Relaxed structures from a DFT study of Ge on Al's site next to a vacancy of Al in AlN (P63mc)

They can include metastable forms, forms that only their symmetry keeps from distorting, and reference structures, such as a clean host or a free molecule. Many lattices were held, and may come from another functional. Learned potentials proposed many of the starting structures, and made any amorphous part.

A supercell with the defect (78 Al, 1 Ge and 80 N atoms, charge +1, net moment 3 μB), relaxed in HSE06:
159
Lattice="-12.4285 0 0 6.2142 -5.3817 9.9579 -1.5536 13.4542 0" pbc="T T T"
Al -12.445 1.807 0.006
Al -9.307 1.801 0.02
Al -6.21 1.795 0.005
Al -3.106 1.799 0.001
Al -10.872 4.49 0.004
Al -7.766 4.485 0.002
Al -4.66 4.486 -0.001
Al -1.551 4.49 0.001
Al -9.319 7.178 0.002
Al -6.214 7.176 0.002
Al -10.873 9.847 0.004
Al -7.765 9.866 0.001
Al -9.308 12.565 0.016
Ge -12.429 12.557 0.065
N -1.759 -0.777 1.824
N -1.553 9.626 1.821
N -7.757 -0.902 1.904
N -4.664 -0.899 1.898
N -10.782 -0.843 1.875
N -9.318 1.807 1.907
N -6.212 1.791 1.903
N -3.106 1.806 1.901
N 0.008 1.804 1.898
N -10.869 4.489 1.903
N -7.764 4.487 1.902
N -4.662 4.484 1.9
N -1.549 4.49 1.901
N -9.317 7.18 1.903
N -6.214 7.175 1.904
N -3.111 7.169 1.899
N 0.01 7.172 1.899
N -10.863 9.869 1.898
N -7.764 9.867 1.902
N -4.667 9.861 1.9
Al -10.876 0.899 2.5
Al -7.769 0.896 2.491
Al -4.656 0.899 2.489
Al -1.541 0.954 2.516
Al -9.316 3.595 2.493
Al -6.214 3.586 2.489
Al -3.106 3.6 2.488
Al 0.007 3.6 2.491
Al -10.864 6.277 2.491
Al -7.767 6.278 2.489
Al -4.666 6.271 2.487
Al -1.549 6.283 2.489
Al -3.158 8.946 2.518
Al -9.311 8.971 2.493
Al -6.223 8.963 2.491
Al 0.055 8.953 2.515
Al -4.702 11.627 2.519
Al -10.878 11.66 2.501
Al -7.77 11.658 2.494
N -9.315 -1.791 4.392
N -6.212 -1.793 4.392
N -3.113 -1.798 4.401
N -7.765 0.897 4.39
N -4.655 0.897 4.39
N -1.551 0.908 4.398
N 1.558 0.904 4.393
N -9.318 3.592 4.393
N -6.213 3.588 4.391
N -3.104 3.593 4.388
N 0.002 3.588 4.389
N -7.767 6.281 4.393
N -4.66 6.279 4.389
N -1.551 6.283 4.39
N 1.557 6.281 4.392
N -9.321 8.974 4.394
N -6.212 8.973 4.393
N -3.114 8.965 4.4
N 0.009 8.968 4.397
N -0.003 -1.795 4.646
Al -7.761 -0.894 4.981
Al -4.668 -0.892 4.986
Al -1.599 -0.867 4.998
Al 1.596 -0.871 4.99
Al -9.314 1.799 4.977
Al -6.212 1.792 4.975
Al -3.111 1.805 4.983
Al 0.007 1.799 4.99
Al -7.765 4.485 4.975
Al -4.659 4.483 4.973
Al -1.55 4.486 4.978
Al 1.555 4.484 4.975
Al -9.32 7.178 4.976
Al -6.213 7.176 4.966
Al -3.108 7.165 4.982
Al 0.004 7.168 4.982
Al -1.552 9.813 4.999
Al -7.766 9.87 4.977
Al -4.663 9.865 4.996
Al 1.558 9.873 4.988
N -6.209 -3.585 6.879
N -3.108 -3.59 6.892
N -0.001 -3.598 6.895
N 3.106 -3.584 6.883
N -7.765 -0.897 6.881
N -4.659 -0.896 6.883
N -1.561 -0.893 6.894
N 1.561 -0.893 6.891
N -6.211 1.791 6.875
N -3.105 1.797 6.881
N 0.002 1.795 6.885
N 3.11 1.793 6.877
N -7.765 4.487 6.883
N -4.656 4.487 6.875
N -1.551 4.486 6.878
N 1.552 4.483 6.872
N -9.319 7.177 6.884
N -6.212 7.177 6.871
N -3.109 7.174 6.884
N -0.001 7.177 6.879
Al -7.762 6.282 7.431
Al -4.663 6.278 7.44
Al -6.217 8.967 7.444
Al -6.212 -1.789 7.468
Al -3.112 -1.793 7.479
Al 0.002 -1.792 7.469
Al 3.113 -1.791 7.476
Al -7.765 0.899 7.466
Al -4.658 0.899 7.469
Al -1.552 0.905 7.477
Al 1.556 0.903 7.475
Al -6.206 3.582 7.451
Al -3.103 3.59 7.465
Al 0 3.59 7.468
Al 3.102 3.585 7.451
Al -1.552 6.277 7.467
Al 1.549 6.274 7.453
Al -3.11 8.966 7.48
Al 0.007 8.967 7.477
Al 3.108 8.979 7.456
N -6.204 3.589 9.35
N 3.103 3.594 9.35
N -4.666 -4.508 9.366
N -1.557 -4.488 9.378
N 1.558 -4.487 9.375
N 4.665 -4.475 9.352
N -6.208 -1.794 9.369
N -3.111 -1.8 9.375
N 0 -1.795 9.369
N 3.111 -1.791 9.373
N -4.657 0.9 9.369
N -1.554 0.899 9.374
N 1.555 0.901 9.372
N 4.664 0.902 9.369
N -3.107 3.596 9.367
N 0 3.589 9.37
N -7.746 6.292 9.374
N -4.684 6.287 9.364
N -1.56 6.279 9.368
N 1.555 6.272 9.351
Al 4.665 4.465 9.906
Al 3.092 7.189 9.91
Al -6.21 1.793 9.954
Al 3.108 1.796 9.953
Al 1.552 4.483 9.951
Al 0.002 7.172 9.955

A supercell with the defect (78 Al, 1 Ge and 80 N atoms, charge +1, net moment 1 μB), relaxed in HSE06:
159
Lattice="-12.4285 0 0 6.2142 -5.3817 9.9579 -1.5536 13.4542 0" pbc="T T T"
Al -12.446 1.805 0.006
Al -9.309 1.8 0.021
Al -6.212 1.794 0.004
Al -3.108 1.797 0
Al -10.874 4.488 0.004
Al -7.768 4.484 0.002
Al -1.553 4.488 0
Al -9.321 7.177 0.001
Al -6.215 7.175 0.001
Al -10.875 9.847 0.004
Al -7.767 9.865 0.001
Al -9.309 12.563 0.016
Ge -12.427 12.558 0.073
N -1.766 -0.778 1.824
N -1.556 9.622 1.821
N -7.755 -0.903 1.904
N -4.666 -0.901 1.897
N -10.784 -0.844 1.875
N -9.318 1.809 1.907
N -6.213 1.79 1.902
N -3.107 1.804 1.899
N 0.007 1.802 1.898
N -10.871 4.488 1.902
N -7.765 4.487 1.902
N -4.663 4.482 1.899
N -1.55 4.488 1.9
N -9.319 7.179 1.902
N -6.215 7.173 1.903
N -3.113 7.167 1.897
N 0.009 7.171 1.898
N -10.865 9.869 1.897
N -7.765 9.865 1.901
N -4.668 9.86 1.899
Al -10.874 0.893 2.497
Al -7.77 0.894 2.49
Al -4.659 0.897 2.489
Al -1.541 0.955 2.517
Al -9.317 3.594 2.493
Al -6.216 3.584 2.488
Al -3.108 3.599 2.487
Al 0.006 3.598 2.49
Al -10.867 6.276 2.49
Al -7.769 6.277 2.488
Al -4.668 6.268 2.487
Al -1.551 6.281 2.488
Al -3.162 8.941 2.517
Al -9.314 8.97 2.492
Al -6.225 8.961 2.49
Al 0.054 8.953 2.514
Al -4.71 11.624 2.52
Al -10.88 11.664 2.496
Al -7.772 11.657 2.494
N -9.316 -1.793 4.391
N -6.213 -1.795 4.392
N -3.115 -1.8 4.401
N -7.767 0.895 4.389
N -4.657 0.895 4.389
N -1.552 0.906 4.398
N 1.556 0.903 4.391
N -9.319 3.591 4.393
N -6.214 3.587 4.391
N -3.106 3.591 4.387
N 0 3.587 4.388
N -7.769 6.28 4.392
N -4.662 6.277 4.388
N -1.553 6.281 4.389
N 1.555 6.279 4.391
N -9.322 8.972 4.394
N -6.213 8.971 4.392
N -3.116 8.964 4.399
N 0.006 8.968 4.396
N -0.007 -1.796 4.649
Al -7.763 -0.895 4.98
Al -4.671 -0.893 4.987
Al -1.604 -0.867 5.002
Al 1.596 -0.871 4.986
Al -9.316 1.798 4.975
Al -6.214 1.791 4.974
Al -3.113 1.804 4.983
Al 0.007 1.798 4.989
Al -7.766 4.484 4.974
Al -4.661 4.482 4.972
Al -1.552 4.484 4.977
Al 1.553 4.483 4.974
Al -9.322 7.177 4.976
Al -6.215 7.175 4.966
Al -3.11 7.163 4.982
Al 0.003 7.167 4.981
Al -1.554 9.81 5
Al -7.768 9.868 4.977
Al -4.665 9.863 4.997
Al 1.556 9.873 4.987
N -6.211 -3.586 6.878
N -3.11 -3.591 6.892
N -0.003 -3.599 6.895
N 3.105 -3.586 6.882
N -7.766 -0.898 6.88
N -4.66 -0.897 6.883
N -1.563 -0.894 6.895
N 1.558 -0.894 6.889
N -6.212 1.79 6.874
N -3.107 1.796 6.88
N 0 1.794 6.884
N 3.108 1.791 6.875
N -7.766 4.486 6.883
N -4.658 4.486 6.874
N -1.553 4.485 6.877
N 1.55 4.482 6.871
N -9.32 7.175 6.884
N -6.214 7.176 6.871
N -3.11 7.173 6.883
N -0.003 7.176 6.878
Al -7.762 6.281 7.432
Al -4.665 6.276 7.441
Al -6.218 8.965 7.445
Al -6.214 -1.791 7.469
Al -3.114 -1.795 7.479
Al 0 -1.793 7.47
Al 3.111 -1.792 7.474
Al -7.767 0.897 7.465
Al -4.66 0.898 7.469
Al -1.554 0.904 7.478
Al 1.554 0.901 7.473
Al -6.207 3.58 7.451
Al -3.105 3.589 7.465
Al -0.002 3.588 7.467
Al 3.1 3.584 7.45
Al -1.554 6.276 7.467
Al 1.547 6.272 7.453
Al -3.112 8.964 7.481
Al 0.005 8.966 7.476
Al 3.106 8.978 7.456
N -6.206 3.587 9.349
N 3.102 3.592 9.349
N 1.553 6.271 9.35
N -4.667 -4.509 9.365
N -1.559 -4.489 9.377
N 1.556 -4.489 9.374
N 4.663 -4.477 9.352
N -6.21 -1.796 9.369
N -3.113 -1.801 9.374
N -0.002 -1.796 9.369
N 3.109 -1.792 9.371
N -4.658 0.898 9.369
N -1.556 0.898 9.374
N 1.553 0.899 9.371
N 4.662 0.901 9.368
N -3.108 3.594 9.367
N -0.002 3.588 9.369
N -7.747 6.291 9.376
N -4.685 6.285 9.362
N -1.561 6.277 9.367
Al 1.55 4.481 9.949
Al 4.664 4.465 9.903
Al 3.091 7.187 9.906
Al 1.552 -0.897 9.957
Al -6.212 1.792 9.954
Al 3.106 1.794 9.952
Al -0.001 7.171 9.954
